First-principles data

Formula  Space group  System  Functional  Remark  Result
bare Ru(0001)  -  C atom (bonded to 2 H, O and C) of intact adsorbed BuOH, coverage 0.99 per nm²  PBEsol ΔSCF on r²SCAN+rVV10 geometries  not checked against measurements  core-level C 1s binding-energy shift (relative to C bonded to 2 H, O and C in gaseous BuOH, after adding the adsorbate-free surface's work function) -0.68 eV
clean a-InGaZnO4 slab  -  C atom (bonded to 2 H, C and Al; C-C 1.54 Å, C-Al 1.95 Å) of intact adsorbed AlEt3, at a coverage of 0.86/nm²  HSE06 ΔSCF on r²SCAN+rVV10 geometries  not checked against measurements; one small patch, and a learned potential made the glass; at best metastable, as a reacted form is lower  core-level C 1s binding-energy shift (relative to C bonded to 2 H, C and Al in gaseous AlEt3) -0.45 eV
α-cristobalite SiO2(101) with 4.9 single silanols per nm²  -  C atom (in C10H24N3W; bonded to 3 H and N; one of 2 alike) of the adsorbed product of the step O-H* + W(NtBu)2(NMe2)2 → O-W(NtBu)2(NMe2)* + HNMe2, coverage 0.61 per nm²  PBEsol ΔSCF on r²SCAN+rVV10 geometries  not checked against measurements; the product may have lower forms  core-level C 1s binding-energy shift (relative to C bonded to 3 H and N in gaseous W(NtBu)2(NMe2)2) 0.34 eV
Si(100)-(2×1), with one H on each dimer atom  -  C atom (in CO2; bonded to 2 O, and to Si of the surface) of reacted CO2 (inserted into a surface Si-Si bond), coverage 0.85 per nm²  PBEsol ΔSCF on r²SCAN+rVV10 geometries  not checked against measurements; other products may be lower; less sure, as electrons probably drifted into a level that the hole pulls down  core-level C 1s binding-energy shift (relative to C bonded to 2 O in gaseous CO2) -5.35 eV
clean m-HfO2(001)  -  C atom (in C5H7O2; bonded to O and 2 C; one of 2 alike) of reacted acetylacetone (enol) (split into C5H7O2 (on Hf) and H (on O)), at a coverage of 0.95/nm²  r²SCAN ΔSCF on r²SCAN+rVV10 geometries  not checked against measurements; the surface is metastable, as it has a lower form; other products may be lower; less sure, as electrons probably drifted into a level that the hole pulls down  core-level C 1s binding-energy shift (relative to C bonded to O and 2 C in gaseous Hacac, 1.31, 1.38 and 1.49 Å from its heavy neighbours) 0.26 eV; final-state (screening) part of the C 1s shift (relative to C bonded to O and 2 C in gaseous Hacac, 1.31, 1.38 and 1.49 Å from its heavy neighbours) -1.42 eV
4H-CSi  -  V_C–Si_C, 4H polytype, charge 0, on the C site with 4 Si at 1.89 Å and the C site with 4 Si at 1.88 to 1.90 Å, atom: C with 4 Si at 1.90 to 1.97 Å, 2.9 Å from the defect  r²SCAN ΔSCF  such values missed their lab check  core-level C 1s binding-energy shift (relative to the same site in the perfect crystal) 0.27 eV; core-level C 1s binding-energy shift (relative to the mean over C's sites in the perfect crystal) 0.30 eV; initial-state part of the C 1s shift (relative to the same site in the perfect crystal) 0.47 eV; final-state (screening) part of the C 1s shift (relative to the same site in the perfect crystal) -0.20 eV
amorphous Al2O3 bearing 7.2 OH groups per square nanometer  -  C atom (bonded to 3 H and N; one of 3 alike) of intact adsorbed NMe3, at a coverage of 0.90/nm²  r²SCAN ΔSCF on r²SCAN+rVV10 geometries  not checked against measurements; one small patch, and a learned potential made the glass; the surface is metastable, as it has a lower form  core-level C 1s binding-energy shift (relative to C bonded to 3 H and N in gaseous NMe3) -0.09 eV; initial-state part of the C 1s shift (relative to C bonded to 3 H and N in gaseous NMe3) 0.91 eV; final-state (screening) part of the C 1s shift (relative to C bonded to 3 H and N in gaseous NMe3) -1.00 eV
pristine p(2×2)-reconstructed Ge(100) with buckled dimers  -  C atom (bonded to 2 C and N) of intact adsorbed aniline, at a coverage of 0.78/nm²  HSE06 ΔSCF on r²SCAN+rVV10 geometries  not checked against measurements; less sure, as electrons probably drifted into a level that the hole pulls down  core-level C 1s binding-energy shift (relative to C bonded to N and 2 C in gaseous aniline) -0.18 eV
bare Mo(110)  -  C atom (bonded to 3 H and O) of intact adsorbed SiMe3(OMe), coverage 0.89 per nm²  PBEsol ΔSCF on r²SCAN+rVV10 geometries  not checked against measurements  core-level C 1s binding-energy shift (relative to C bonded to 3 H and O in gaseous SiMe3(OMe), after adding the adsorbate-free surface's work function) -0.94 eV
bare RuAl(110)  -  C atom (in CH3; bonded to 3 H, and to Al and 2 Ru of the surface) of reacted GaMe3 (split into CH3Ga (on Ru), CH3 (on Ru) and CH3 (on Al and Ru)), coverage 1.00 per nm²  PBEsol ΔSCF on r²SCAN+rVV10 geometries  not checked against measurements; other products may be lower  core-level C 1s binding-energy shift (relative to C bonded to 3 H and Ga in gaseous GaMe3, after adding the adsorbate-free surface's work function) -0.61 eV
clean (0001) surface of β-Si3N4  -  C atom (in C4H11NSi; bonded to 3 H and Si) of reacted SiMe3(NMe2) (split into C4H11NSi (on N and Si), H (on N) and CH3 (on Si)), at a coverage of 0.67/nm²  HSE06 ΔSCF on r²SCAN+rVV10 geometries  not checked against measurements; the surface is metastable, as it has a lower form; other products may be lower  core-level C 1s binding-energy shift (relative to C bonded to 3 H and Si in gaseous SiMe3(NMe2)) 0.64 eV
bare wurtzite ZnO(10-10)  -  C atom (in C9H24HfN3; bonded to 3 H and N; one of 3 alike) of the adsorbed product of the step Hf(NEtMe)4 → Hf(NEtMe)3* + NEtMe*, coverage 0.75 per nm²  r²SCAN ΔSCF on r²SCAN+rVV10 geometries  not checked against measurements; the product may have lower forms  core-level C 1s binding-energy shift (relative to C bonded to 3 H and N in gaseous Hf(NEtMe)4) 0.03 eV; initial-state part of the C 1s shift (relative to C bonded to 3 H and N in gaseous Hf(NEtMe)4) 1.17 eV; final-state (screening) part of the C 1s shift (relative to C bonded to 3 H and N in gaseous Hf(NEtMe)4) -1.14 eV
OH/H-terminated Si0.5Ge0.5(100) (OH on Si and H on Ge of each dimer, alternating sides along the row)  -  C atom (in C6H18HfN3; bonded to 3 H and N; one of 6 alike) of the adsorbed product of the step O-H* + Hf(NMe2)4 → O-Hf(NMe2)3* + HNMe2, at a coverage of 0.82/nm²  PBEsol ΔSCF on r²SCAN+rVV10 geometries  not checked against measurements; one random arrangement of the alloy; the product may have lower forms  core-level C 1s binding-energy shift (relative to C bonded to 3 H and N in gaseous Hf(NMe2)4) -0.67 eV
amorphous Si2N2O with 1.7 NH2, 3.4 OH and 3.4 NH per nm²  -  C atom (in C2H4O; bonded to H, O and C, and to N of the surface) of reacted MeCHO (turned into C2H6NO (with NH2 from the slab, on Si)), at a coverage of 0.85/nm²  PBEsol ΔSCF on r²SCAN+rVV10 geometries  not checked against measurements; one small patch, and a learned potential made the glass; the surface is metastable, as it has a lower form; other products may be lower  core-level C 1s binding-energy shift (relative to C bonded to H, O and C in gaseous MeCHO) -1.55 eV
HfO4Zr  Pc  N_O–C_O, polar orthorhombic phase, Hf and Zr in alternate (001) planes, charge -1, on the O site with 2 Hf at 2.12 to 2.24 Å and 2 Zr at 2.15 to 2.26 Å and the O site with 2 Zr at 2.04 to 2.16 Å and 1 Hf at 2.13 Å, atom: C with 1 N at 1.52 Å, 4 Zr at 2.21 to 2.88 Å and 2 Hf at 2.31 to 2.90 Å, part of the defect  r²SCAN ΔSCF  such values missed their lab check  core-level C 1s binding-energy shift (relative to C on O's site at charge -2) 2.33 eV; initial-state part of the C 1s shift (relative to C on O's site at charge -2) 2.46 eV; final-state (screening) part of the C 1s shift (relative to C on O's site at charge -2) -0.13 eV
Ir(111)-(2×2) with 0.25 ML of O in fcc sites  -  C atom (in CH3; bonded to 3 H, and to Ir of the surface) of reacted ZnMe2 (split into CH3Zn (on Ir) and CH3 (on Ir)), at a coverage of 0.98/nm²  RPBE ΔSCF on r²SCAN+rVV10 geometries  not checked against measurements; other products may be lower  core-level C 1s binding-energy shift (relative to C bonded to 3 H and Zn in gaseous ZnMe2, after adding the adsorbate-free surface's work function) -1.50 eV
adsorbate-free Rh(111)  -  C atom (bonded to 3 H and N; one of 2 alike) of intact adsorbed HNMe2, at a coverage of 1.01/nm²  r²SCAN ΔSCF on r²SCAN+rVV10 geometries  not checked against measurements  core-level C 1s binding-energy shift (relative to C bonded to 3 H and N in gaseous HNMe2, after adding the adsorbate-free surface's work function) -0.68 eV; initial-state part of the C 1s shift (relative to C bonded to 3 H and N in gaseous HNMe2, after adding the adsorbate-free surface's work function) 1.83 eV; final-state (screening) part of the C 1s shift (relative to C bonded to 3 H and N in gaseous HNMe2, after adding the adsorbate-free surface's work function) -2.51 eV
diamond (C)  -  H_i–N_C, charge 0, atom: C with 1 H at 1.04 Å and 3 C at 1.49 Å, 1.0 Å from the defect  PBEsol ΔSCF on r²SCAN geometries  such values missed their lab check; it made C-H's shift too negative  core-level C 1s binding-energy shift (relative to the perfect crystal) -2.21 eV
hydroxylated (-111) surface of monoclinic ZrO2 with 4.5 bridging OH groups per nm²  -  C atom (in C9H24HfN3; bonded to 3 H and N; one of 3 alike) of the adsorbed product of the step O-H* + Hf(NEtMe)4 → O-Hf(NEtMe)3* + HNEtMe, at a coverage of 0.75/nm²  HSE06 ΔSCF on r²SCAN+rVV10 geometries  not checked against measurements; the product may have lower forms  core-level C 1s binding-energy shift (relative to C bonded to 3 H and N in gaseous Hf(NEtMe)4) -0.46 eV
Ti3AlC(001)/m-HfO2(001)/Ti3AlC(001) stack  -  C atom (bonded to 6 Ti at 2.02 to 2.16 Å; 4.0 Å from the defect's centre; 2.0 Å into the electrode from the electrode's outer plane) at O on C's site (2.1 Å into the electrode from the electrode's outer plane) in a stack  r²SCAN ΔSCF  atoms' shifts narrowly missed their lab check; one small model of the interface; the stack's own moments are left out  core-level C 1s binding-energy shift (relative to the same atom without the defect) 0.04 eV
(0001) face of hexagonal-phase La2O3 after hydroxylation, with OH at an areal density of 10.0 nm⁻²  -  C atom (in C9H17N2Zr; bonded to H, 2 C and Zr; one of 5 alike) of the adsorbed product of the step O-H* + ZrCp(NMe2)3 → O-Zr(C5H5)(NMe2)2* + HNMe2, at a coverage of 0.83/nm²  r²SCAN ΔSCF on r²SCAN+rVV10 geometries  not checked against measurements; one of several forms of this termination; the surface is metastable, as it has a lower form; the product may have lower forms; a little less sure, as it converged slowly  core-level C 1s binding-energy shift (relative to C bonded to H, 2 C and Zr in gaseous ZrCp(NMe2)3) -1.41 eV; final-state (screening) part of the C 1s shift (relative to C bonded to H, 2 C and Zr in gaseous ZrCp(NMe2)3) -0.79 eV
bare TiN(100)  -  C atom (in C3H5O2; bonded to 2 O and C) of reacted EtCOOH (split into C3H5O2 (on Ti) and H (on Ti)), coverage 0.86 per nm²  PBEsol ΔSCF on r²SCAN+rVV10 geometries  not checked against measurements; other products may be lower  core-level C 1s binding-energy shift (relative to C bonded to 2 O and C in gaseous EtCOOH, after adding the adsorbate-free surface's work function) -4.48 eV
SiO2 on the basal planes of 4H-SiC  -  C atom (bonded to 1 H at 1.12 Å and 3 Si at 1.91 to 1.96 Å; bonded to the added H; 0.5 Å into the 4H-SiC from the interface at the C face (000-1) of 4H-SiC) at interstitial H (charge +1; at the interface at the C face (000-1) of 4H-SiC) in a stack  HSE06 ΔSCF  atoms' shifts narrowly missed their lab check; one small model of the interface  core-level C 1s binding-energy shift (relative to the same atom without the defect) 1.77 eV